TiPdGe (space group F-43m) / PBEsol+DMFT / largest local d moment surviving at long times in the paramagnet 0.000 μB / largest unscreened (instantaneous) d-shell local moment 1.604 μB